Calculated properties

| crystal | space group | functional | remark | E_f [eV atom⁻¹] |
|---|---|---|---|---|
| YAgGa | P-6m2, #187 | PET-OMAD-S (machine-learned potential) | - | -0.55 |
| Y2Cu2Te | P-6m2, #187 | r²SCAN+rVV10 | - | -0.80 |
| Cu2SnSb | R-3m, #166 | DFT-r2SCAN | doubtful: it relaxed to a cell whose proportions differ from the given one's by over 8% | 0.22 |
| SrLa3Al8 | P3m1, #156 | PET-MAD-S 1.6 (machine-learned potential) | - | -0.46 |
| W2Nb2SSe7 | P3m1, #156 | DFT (LDA) | doubtful: it includes the strain energy of another functional's geometry | -0.75 |
| Ga3BN2P2 | P-4m2, #115 | DFT (LDA) | - | -0.44 |
| RhIn2 | I4/mcm, #140 | DFT-PBEsol | - | -0.35 |
| Ca2TlInBr5Cl | P1 | r²SCAN+SOC | - | -1.85 |
| zinc-blende SiGe | F-43m | DFT-HSE06 | doubtful: it includes the strain energy of another functional's geometry | 0.02 |
| Zn3Se2Te | Imm2 | MS2 | doubtful: it includes the strain energy of another functional's geometry | -0.56 |
| ScInTe2 | P6_3/mmc, #194 | SCAN | doubtful: it includes the strain energy of another functional's geometry | -0.93 |
| Ga3AlN2As2 | R3m, #160 | DFT-PBEsol | - | -0.17 |
| WMoAl2 | Pmmm | DFT-HSE06 | doubtful: it includes the strain energy of another functional's geometry | 0.02 |
| Ti3MoC3N | R3m | PET-OMat-S (machine-learned potential) | - | -0.92 |
| InFeCl6 | P-1, #2 | DFT-PBEsol | - | -0.89 |
| Pd2AuCu3 | P4/mmm, #123 | r²SCAN+SOC | - | -0.13 |
| Ba3CaAu | Pm-3m, #221 | MACE-MPA-0 (machine-learned potential) | - | -0.26 |
| Ga4P2AsSb | Pmm2, #25 | PET-MAD-S 1.6+D3(BJ) (machine-learned potential) | - | -0.38 |
| NaAlTe2 | P-3m1, #164 | BEEF-vdW | - | -0.61 |
| InGa2Al2As5 | I-4m2, #119 | SevenNet-0 (machine-learned potential) | - | -0.38 |
| NbWB | Cmcm | DFT-HSE06 | - | -0.61 |
| CoAl7 | Fm-3m, #225 | DFT-HSE06 | doubtful: a missing or small moment may come from starting with too little spin, or none | 0.02 |
| ScPt5S | P4/mmm, #123 | DFT-PBEsol | - | -0.60 |
| AuAg5 | P4/mmm, #123 | DFT-r2SCAN | - | -0.03 |